Calculated properties

r²SCAN+rVV10 on rescaled r²SCAN geometries run on TiSi2 (Cmcm), diffusion of interstitial N (remark: not checked against measurements; an unconverged hop may be higher) finished: migration energy E_m within the (010) plane excluding ZPE = 1.12 eV, E_m in the (010) plane (incl. r2SCAN ZPE) = 1.09 eV